Calculated properties

- transition state for diffusion of B into the Al-terminated θ-CuAl2(001) surface, 1.4 B atoms/nm², between its most stable site up to 2.15 Å deep and that 2.15 to 5 Å deep: rev-vdW-DF2 Δz of B from the topmost clean-surface atoms (positive outward) -1.83 angstrom, d_min(B–Al) 2.11 angstrom, d_min(B–Cu) 2.30 angstrom, atoms-in-molecules (AIM) charge of boron -2.14 e
- GaF3(01-12) at its fivefold site, top Ga atom (originally bonded to 5 F) carrying 1 Br (the surface has 1 F fewer), 2.01 nm² cell: r²SCAN+rVV10 (remark: a state may be metastable) atomic charge of Ga from Bader analysis 2.14 e, outward displacement Δz of the gallium atom 0.15 angstrom, shortest bond distance from the Ga atom to the surface 1.87 angstrom, remaining back-bond count of the Ga atom to the surface 5
- (110) surface of tungsten with a 2×1 superstructure of oxygen in threefold hollows at half-monolayer coverage, surface W atom (bonded to O and 10 W, and to N of the adsorbate; 1.0 Å below the adsorbate-free surface's top heavy atom; one of 2 alike) beside the adsorbed product of the step Ti(NMe2)4 → Ti(NMe2)3* + NMe2*, coverage 0.88 per nm²: RPBE ΔSCF on r²SCAN+rVV10 geometries (remark: its lab check passed, but had no case like this; the product may have lower forms) W 4f7/2 core-level binding energy (CLBE, Fermi-level reference, aligned to one measured peak) 31.52 eV, XPS chemical shift of W 4f7/2 from the substrate component 0.13 eV
- amorphous In-Ga-Zn oxide (In:Ga:Zn = 5:1:6), Zn atom (bonded to 4 O; 3.58 Å from the defect) at interstitial H (charge +1; as a hydroxyl; nearest metals Zn at 2.4 Å, Ga at 2.5 Å, In at 2.7 Å, In at 2.7 Å and In at 3.0 Å): LAK on r²SCAN geometries (remark: such values missed their lab check; a learned potential made the glass; includes a lasting rearrangement of the glass) C_Q (e²qQ/h) of ⁶⁷Zn 10.8 MHz
- the reaction Al(C2H5)2(acac)* → Al(C2H5)(acac)* + C2H5* on Al-terminated NiAl(100), acac: acetylacetonate: harmonic transition-state theory on RPBE//rev-vdW-DF2 log10 of the forward rate coefficient in s⁻¹ at 200 °C 7.1, log10 of the forward rate coefficient in s⁻¹ at 300 °C 8.0, log10 of the forward rate coefficient in s⁻¹ at 400 °C 8.5, log10(k_rev/s⁻¹) at 300 °C, per site at unit coverages 0.9, log10 of the probability of reaction per surface impingement from the gas at 300 °C -2.8
- KTaO3 (space group No. 221), cubic perovskite structure, in shear on (001) along [110], other stresses relaxed: DFT-r2SCAN (remark: past the first instability in r2SCAN) shortest interatomic distance d(K–O) at the highest stress for pairs that were neighbours before straining 2.61 angstrom, length of the longest original K–O bond at the stress maximum 3.36 angstrom, shortest interatomic distance d(Ta–O) at the highest stress for pairs that were neighbours before straining 1.96 angstrom, length of the longest original Ta–O bond at the stress maximum 2.29 angstrom
- monoclinic HfO2 (space group No. 14), tantalum at the hafnium position adjacent to aluminum at the hafnium position (TaHf–AlHf), in its lowest form at each charge: DFT-r2SCAN (remark: not checked against measurements) relaxation volume in charge state -1 with the Fermi level at the valence band maximum -4.5 Å3, charge-state -1 relaxation volume, Fermi level pinned to the conduction band edge -5.4 Å3
- gas-phase reaction of Nb((CH3)3CN)(N(CH3)2)3 with CH3OH to form the addition product Nb((CH3)3CNH)(N(CH3)2)3(CH3O): r²SCAN-D4//ωB97X-D3(BJ) (remark: not checked against measurements) Δ‡H at 298 K (singlet PES, referenced to separated reactants) 0.9 kJ/mol
- the reaction Ru(cymene)(chd)* → Ru(cyclo[CH2CHCHCHCHCH])(cymene)* + H* on Ru(10-15) precovered with 11.8 H per nm², 1.69 nm² cell, chd: 1,3-cyclohexadiene, cymene: p-cymene: harmonic transition-state theory on rev-vdW-DF2 (remark: this method missed its lab check on clean surfaces' barriers; no saddle, as the path falls straight to the products; may be too fast, as any rise to the separated fragments isn't counted) log10 of the reactive sticking coefficient at 300 °C, neglecting site blocking by the layer 0.0
- oxidation of the Si-Si bond of cluster-model silicon, SiH3-SiH3, by the HO2⁻ ion in water, no further explicit waters, etchant at 1 mol/L, an alternative to the lowest path found, multistep oxidation: ωB97M-V/C-PCM//B3LYP-D4 (remark: this method missed its lab check; with so few waters the barrier may be far off) largest free energy barrier at 25 °C measured from the reactants or any preceding minimum 32.1 kJ/mol
- interstitial H in non-crystalline In-Zn oxide of metal ratio In:Zn = 1:3, 153-atom sample no. 2: HISS + transition-state theory with r²SCAN prefactors (remark: a learned potential made the glass; the activation energy is too high, to judge by measurements) log10 of the defect diffusion coefficient in cm²/s for charge state +1 at 100 °C -20.7, log10 of the defect diffusion coefficient in cm²/s for charge state +1 at 200 °C -16.5
- gaseous ClOF, name: fluorooxochlorine: binary-encounter-Bethe (BEB) theory on G0W0 levels//ωB97X-D3(BJ) (remark: this method missed its lab check) maximum total EI cross section 5.74 Å²
- H/Si(110) surface, H-covered everywhere but the reaction site, reaction C2H2(g) → C2H2* (addition to dangling bonds; one C atom bonds to each site) at two top atoms that face each other across a trough (bare Si and bare Si), 1.25 nm² cell: r²SCAN+rVV10 (remark: this method missed its lab check on barriers) transition-state energy relative to the adsorbed state 0.06 eV, apparent activation energy (TS relative to the separated reactants) -0.09 eV, activation energy for the back reaction 2.91 eV, E_a,overall (largest energy increase from any state to a later one) 0.06 eV
- a-InZnO (In:Zn = 1:5), In atom (bonded to 5 O; 2.49 Å from the defect) at an O vacancy holding one H (charge -1; as H on metal; the missing O was bonded to 2 In and 2 Zn; nearest metals Zn at 1.8 Å, Zn at 2.0 Å, In at 2.3 Å, In at 2.7 Å and Zn at 3.4 Å): DFT-r2SCAN (remark: such values missed their lab check, which had only other elements; a learned potential made the glass; it may ionize in a larger cell; metals trap two of the electrons, and in HSE06 such forms are almost never as stable as charge +1) C_Q(¹¹⁵In) 292 MHz, quadrupolar asymmetry parameter η_Q 0.30
- dissociation of adsorbed H2O into adsorbed OH and H on Cl-precovered Ir(111) (7.8 Cl atoms per nm²), 1.03 nm² cell: optB88-vdW//rev-vdW-DF2 (remark: not checked against measurements; the layer rearranges into a higher form than its reference, and a lower one may exist; the search may have missed a lower arrangement of the layer) reaction energy with each species adsorbed separately 1.12 eV
- single Sc atom on freestanding 1H-WSe2 monolayer with two adjacent Se vacancies in the top Se layer: HSE06+rVV10 on r²SCAN+rVV10 geometries (remark: not checked against measurements) ΔE‡ for downward passage through the sheet, relative to the landing site on the upper face 3.49 eV, through-layer migration barrier for an atom landing on the lower face, relative to its landing site 1.01 eV